Formula	Symmetry	Method	Effective mass of electrons [m0]	expt.
C₇H₉NO₂	P1̄	r2SCAN+rVV10	5.50	-
C₁₃H₁₂O₅	P2₁	r2SCAN+rVV10	16.00	-
Rb2Na3CuAs2	P63/mmc	r2SCAN+rVV10	0.25	-
Rb₃NaAu₂P₂	Pm	r2SCAN+rVV10	0.35	-
FeSe2O5	C2/c	r2SCAN+U	4.50	-
CsLi₂BaBr₅	P4/mmm	r2SCAN+rVV10	0.71	-
Li2(NH3BH3)(BH4)2	Pnma	r2SCAN	1.60	-
La2TeO6	P21/c	r2SCAN	1.00	-
RbSe₂IO₈	C2/m	r2SCAN	0.78	-
RbEuMo₂O₈	P4/nnc	r2SCAN	5.20	-
PrO(NO₃)	Aem2	r2SCAN+rVV10	3.50	-
Sr₂PaVS₆	P2₁/c	r2SCAN	5.00	-
Ga2GeBr6Cl2	P-3	r2SCAN+rVV10	0.54	-
KSrB₅O₉	P2₁/c	r2SCAN	0.63	-
chalcopyrite CdSnP₂	-	r2SCAN+rVV10	0.08	electron mass = 0.036 m_e (chalcopyrite, 300 K)
KNbO₂F₂	P2₁/m	r2SCAN	1.30	-